[DFT (PBEsol)] cubic LaGeAlTiO6 (space group F-43m, cubic), in the unit cell of LaSnAlTiO6 (remark: doubtful): hole mass (harmonic mean over directions) = 1.228 m_e
[DFT (PBEsol)] Mg3SSe2 (space group P3m1): bulk modulus = 51 GPa
[PET-OMat-S (machine-learned potential)] Ga4Te2SeS, free-standing 2D crystal, -1% uniaxial strain along the shortest lattice vector: energy relative to the unstrained cell = 0.691 meV/atom, uniaxial stress, positive in tension = -0.662 N/m
[DFT (PBEsol)] trigonal ordered In0.5Sc0.5N (space group P3m1, trigonal), (0001)-plane biaxial strain: +2%: mean electron mass = 0.18 electron masses